Calculated properties

HSE06 run on Ta2CN (P3m1) finished: mean density of states in a window of roughly ±0.2 eV centred on EF = 0.436 states/eV per atom, avg. Fermi velocity vF = 4.483 10⁵ m/s
PET-OMat-S (machine-learned potential) run on Zr2GaC (R3m) finished: bulk elastic modulus = 114 GPa
r²SCAN run on RbNaO6 (C2/m) (remark: without LO-TO splitting) finished: highest optical phonon frequency at Γ = 1359 cm-1
rVV10 run on Sn2O3 (R-3), +2.4% (0001) biaxial strain, out-of-plane dimension fixed finished: lowest optical phonon frequency at Γ (imaginary shown as negative) = 104.7 cm-1